Calculated properties

1. melt-quenched amorphous (Si<sub>0.34</sub>Ti<sub>0.07</sub>Te<sub>0.59</sub>)O<sub>2</sub>: r2SCAN+rVV10 (remark: a learned potential made the glass) density 4.441 g/cm³, Young's modulus 52.4 GPa, mean coordination of the cations 4.14, mean bond length 1.843 Å, formation energy -1.87 eV/atom
2. melt-quenched amorphous Te-Sb-Ge-As-Se (23 at.% Sb, 18 at.% Ge, 13 at.% As and 8.3 at.% Se, balance Te): a learned potential density 5.505 g/cm³, number density 31.43 atoms/nm³, mean coordination 2.997
3. melt-quenched amorphous Ti-Al-O (cation ratio Ti:Al = 56:44): r2SCAN+rVV10 (remark: a learned potential made the glass) density 3.622 g/cm³, Young's modulus 142 GPa, mean coordination of the cations 5.19, mean bond length 1.895 Å, formation energy -3.26 eV/atom
4. melt-quenched amorphous Si-Ca-Zn-O (cation ratio Si:Ca:Zn = 68:25:7): r2SCAN+rVV10 (remark: a learned potential made the glass) density 2.654 g/cm³, Young's modulus 65.8 GPa, mean coordination of the cations 4.44, mean bond length 1.893 Å, formation energy -3.00 eV/atom
5. melt-quenched amorphous Si<sub>35.1</sub>Al<sub>3.5</sub>O<sub>33.8</sub>N<sub>27.7</sub>: r2SCAN+rVV10 (remark: a learned potential made the glass) density 2.697 g/cm³, Young's modulus 145 GPa, mean coordination of the cations 3.99, mean bond length 1.698 Å, formation energy -2.02 eV/atom
6. melt-quenched amorphous Te-Ge-Sb-Si (24 at.% Ge, 22 at.% Sb and 6 at.% Si, balance Te): a learned potential density 5.443 g/cm³, number density 30.59 atoms/nm³, mean coordination 3.057
7. melt-quenched amorphous Si-Al-Y-O (cation ratio Si:Al:Y = 66:17:17): r2SCAN+rVV10 (remark: a learned potential made the glass) density 2.862 g/cm³, Young's modulus 77.7 GPa, mean coordination of the cations 4.36, mean bond length 1.810 Å, formation energy -3.14 eV/atom
8. melt-quenched amorphous Se-Ga-Te (25 at.% Ga and 9 at.% Te, balance Se): r2SCAN+rVV10 (remark: a learned potential made the glass) density 4.662 g/cm³, Young's modulus 22.1 GPa, mean coordination 2.76, mean bond length 2.447 Å, formation energy -0.327 eV/atom